| Compound | Symmetry | System | Functional | Remark | Result |
|---|---|---|---|---|---|
| an O vacancy near the interface of SiO2 on GaN(1-100) | - | 2.2 Å into the amorphous SiO2 from interface 2, at a site bonded to 2 Si | hybrid DFT (HSE06) | one site in one model; this method missed its lab check | isotropic Si-29 hyperfine coupling of the atom with the most spin (charge state +1) -370.1 MHz |
| surface decomposition of SiCl₃I* to SiCl₂I* + Cl* on the Si termination of TaSi₂(10-12) | - | - | harmonic transition-state theory on RPBE//rev-vdW-DF2 | the reactant is unbound in this method, so this means little | log10 of the forward rate constant in s⁻¹ (200 °C) 5.1; log10 of the forward rate constant in s⁻¹ (300 °C) 6.4; log10 of the forward rate constant in s⁻¹ (400 °C) 7.3 |
| zinc blende Ge₀.₅Si₀.₅ | - | Au_Si defect, ordered approximant, net defect charge -1 e, e-ph scattering omitted | HSE06 (partly with r²SCAN force constants) + T-matrix and Boltzmann transport | the same calculation in r2SCAN missed its lab check on dopants that give free carriers; rough, as its electronic state depends on the k-points; the real, disordered material conducts heat much less well; the force constants are rough | threshold defect concentration (lowering the lattice thermal conductivity at 300 K by 10%) 3.9e+17 cm⁻³; threshold defect concentration (lowering the lattice thermal conductivity at 300 K by 50%) 1.1e+19 cm⁻³ |
| hydroxylated m-ZrO₂(-111), bridging OH coverage 4.5 nm⁻² | - | reaction [C5H7O2]* + MoO2Cl2 → Cl* + [C5H7O2]MoO2Cl* at a full inhibitor layer of acetylacetone (enol) (bound by Hacac + OH* → C5H7O2* + H2O; 3.0 per nm²), less one molecule per cell,, supercell area 1.33 nm², p_gas = 10 Pa | transition-state theory on ωB97M-V//r²SCAN+rVV10 | not checked against measurements; the product can fall back, so it assumes a further step that takes 1 s; the reference layer relaxed to a lower form; with estimated vibrations | log10 of the net rate per site in s⁻¹, ignoring competing reactions (250 °C) -6.6; log10 of the net rate per site in s⁻¹, ignoring competing reactions (400 °C) -8.3; log10 of the net rate per site in s⁻¹, ignoring competing reactions (550 °C) -9.5 |
| orthorhombic Hf₀.₅Zr₀.₅O₂(100) slab supported on non-crystalline SiO₂ | - | O atom (bonded to 2 Zr at 2.01 to 2.20 Å and 1 Hf at 2.11 Å; 3.0 Å from the defect's centre; 1.8 Å into the orthorhombic Hf0.5Zr0.5O2 from the interface) at an O vacancy (charge -1; spin moment 1 μB; 0.3 Å into the orthorhombic Hf0.5Zr0.5O2 from the interface) in a stack | HSE06 ΔSCF | atoms' shifts narrowly missed their lab check; one small model of the interface; the alloy is an ordered stand-in; the mean of any spin-split line | core-level O 1s binding-energy shift (relative to the same atom without the defect) -0.27 eV |
| TiN | Fm-3m | in tension along [111], other stresses relaxed | DFT (r2SCAN) | past the first instability in r2SCAN | true tensile stress (at 47.5% tensile strain) 109.7 GPa |
| clean Pt(111) surface | - | reaction Hf(MeCp)2Me2 → Hf(MeCp)Me2* + MeCp* (Hf(MeCp)2Me2 = dimethylbis(methylcyclopentadienyl)hafnium), surface cell area 1.07 nm² | optB88-vdW//r²SCAN+rVV10 | r2SCAN+rVV10 missed its lab check on barriers; a higher saddle may lie on the way; crowded by its periodic images; its electronic state is in doubt; the saddle may be that of another motion | transition-state energy (relative to the separated reactants) -1.74 eV |
| initially bare amorphous Al₂O₃ slab with 7.2 O/nm² removed and 2 F added in place of each | - | removal of one surface atom as AlF3(g), 1.11 nm² supercell | r²SCAN+rVV10 | not checked against measurements; a rebuilt layer, which a real surface needn't reach; an upper bound; one patch of a glass that a learned potential made; the slab may be too thin | removal energy (at the easiest site found, with any ligands taken from the surface) 5.47 eV |
| gaseous TaI2⁻ | - | triplet, anion of: tantalum diiodide | ωB97X-D3(BJ) | a ground state's spin is unsure | Ta-I distance (center to ligand) 2.673 Å; I-Ta-I angle 180 degrees |
| electron-induced heterolytic dissociation FeCl₂(CO) → FeCl₂⁻ + CO⁺ in the gas phase | - | - | B2GP-PLYP-D3(BJ)//ωB97X-D3(BJ) | not checked against measurements; spin-contaminated | thermochemical threshold energy at 0 K 12.61 eV |
| Cl/Si(001)-(2×1) with rebonded SB-type steps | - | reaction H2(g) + Cl* → H* + HCl(g) (exchange with a surface group; the two bonds swap partners) at a surface Si atom that is rebonded to a step, 4.73 nm² supercell | HSE06-D3(BJ)//r²SCAN+rVV10 | not checked against measurements | adsorption energy before reaction (negative if bound) -0.11 eV; reaction energy (from the separated reactants to the separated products) 0.73 eV; reaction energy (from the separated reactants to the adsorbed products, before desorption) 0.77 eV |
| gaseous Mo(N2)⁻ | - | sextet, anion of: (dinitrogen)molybdenum | ωB97X-D3(BJ) | - | zero-point energy 0.160 eV |